Simulation summary

DFT-r2SCAN predicts that Mg5Rh6Zn [Immm] has a nearest-neighbour Rh–Zn distance of 2.61 Å and a nearest-neighbour Mg–Rh distance of 2.64 Å.
r²SCAN+U gives SrCuF4 [#36] a nearest-neighbour Cu–F distance of 1.86 Å and a nearest-neighbour Sr–F distance of 2.48 Å.
DFT-r2SCAN gives ScPa3N6 [#36] a nearest-neighbour Sc–N distance of 2.10 Å and a nearest-neighbour Pa–N distance of 2.24 Å.
r²SCAN+rVV10 predicts that K2Ag2PuSe4 [#12] has a nearest-neighbour Ag–Se distance of 2.62 Å, a nearest-neighbour Pu–Se distance of 2.85 Å and a nearest-neighbour K–Se distance of 3.33 Å.